Crystal & Symmetry & experiment & Theory & Remark & E_f [eV per atom] \\
\hline
Mn2Ni4CdSi & R-3m & - & SevenNet-l3i5 (machine-learned potential) & - & -0.22 \\
ordered Cd0.5Hg0.5S & No. 123 & - & GGA-PBE & - & -0.24 \\
ilmenite-type ZnGeO3 & R-3 & - & GGA-PBEsol & - & -1.68 \\
YScGaN3 & No. 44 & - & GGA-PBE & - & -1.08 \\
ordered AlTe0.25Se0.25S0.5 & No. 156 & - & PBE+D3(BJ) & - & -0.64 \\
PtNiGeSi & No. 31 & - & MACE-MPA-0 (machine-learned potential) & - & -0.48 \\
ordered AlIn0.5Ga0.5O3 & No. 187 & - & LDA & - & -2.28 \\
TiVC & No. 156 & - & GGA-PBEsol & doubtful: it includes the strain energy of another functional's geometry & -0.56 \\
MgPbSe2 & P3m1 & - & vdW-DF2 & - & -0.97 \\
ordered Mg0.5Zn0.5Cl2 & No. 65 & - & SevenNet-l3i5 (machine-learned potential) & - & -1.45 \\
WMo & R-3m & - & GGA-PBEsol & - & 0.40 \\
CuSe & No. 131 & CuSe (P63/mmc): formation enthalpy = -39.5 kJ/mol (298 K) & r²SCAN & doubtful: it includes the strain energy of another functional's geometry & -0.13 \\